Computed values

Calculations on Sc3Ni [Cmcm] (-4.5% biaxial strain in the (001) plane) with DFT (PBEsol) yield a density of states within about 0.2 eV of the Fermi level of 1.326 states/eV per atom, an energy relative to the unstrained cell of 30.59 meV/atom and a mean in-plane stress, positive in tension of -5.651 GPa.
Calculations on trigonal AlSbSe<sub>2</sub>Te [P3m1] with r2SCAN+rVV10 yield a density of states within about 0.2 eV of the Fermi level of 0.031 states/eV per atom.
Calculations on monoclinic NbSSe<sub>3</sub>Sn [Cm] with optPBE-vdW yield a density of states within about 0.2 eV of the Fermi level of 0.413 states/eV per atom.
Calculations on Nb2Ni2Zn3 [C2/m] with WC yield a density of states within about 0.2 eV of the Fermi level of 0.657 states/eV per atom.